{"formula": "the reaction TaCl5* + AlH3* → AlH3Cl* + TaCl4* on Al-terminated Al3Ta(110)", "xc": "harmonic transition-state theory on r²SCAN+rVV10//rev-vdW-DF2", "remark": "the same calculation in rev-vdW-DF2 missed its lab check on barriers; the program warned about an electronic state", "log10 of the reverse rate constant in s⁻¹ at 300 °C, per site at unit coverages": -0.3}
{"formula": "tetratin triphosphide", "sg": "R-3m", "case": "r2SCAN-optimized geometry", "xc": "LAK + Boltzmann transport with a constant relaxation time", "remark": "the same calculation in r2SCAN missed its lab check on Hall coefficients for a constant mean free path; the mean Hall coefficient's sign depends on the scattering that is assumed", "ordinary Hall coefficient R0 at 295 K in a weak field parallel to a (negative for electron-like carriers) [×10⁻¹⁰ m³/C]": -1.92, "295 K low-field ordinary Hall coefficient (B along c, electrons negative, holes positive) [×10⁻¹⁰ m³/C]": -3.56, "orientationally averaged weak-field ordinary Hall coefficient at 295 K [×10⁻¹⁰ m³/C]": -2.46}
{"formula": "In2Rh3S2 shandite", "case": "r2SCAN-optimized geometry", "xc": "PBEsol + Boltzmann transport with a constant mean free path", "remark": "not checked against measurements", "orbital MR (B ⊥ I, Bλ = 100 T nm, three-axis average) [%]": 0.40, "orbital MR (B ⊥ I, Bλ = 1000 T nm, three-axis average) [%]": 17, "three-axis-averaged longitudinal orbital magnetoresistance at Bλ = 100 T·nm [%]": 0.30, "three-axis-averaged longitudinal orbital magnetoresistance at Bλ = 1000 T·nm [%]": 11}
{"formula": "isolated slab with 6 metal-atom layers built from bulk P42/nmc HfO2 in the (101) orientation", "case": "indexed on a 3.6 × 3.6 × 5.2 Å cell, 1×2 cell, bare, doped with 2 La for Hf and 1 O vacancy per 89 Å² cell, dopants in the outermost cation layer", "xc": "one-shot HSE06 on r²SCAN+rVV10 orbitals and geometries", "remark": "not checked against measurements; the doped film is only metastable; the k-mesh can miss a band edge", "IE (dopant-side face) [eV]": 7.28, "VBM depth below the far-side vacuum level [eV]": 7.90, "electron affinity (EA) at the face closest to the dopants [eV]": 1.23, "electron affinity (E_vac − EC), far face [eV]": 1.84, "theoretical E_gap (counting any surface states) [eV]": 6.06}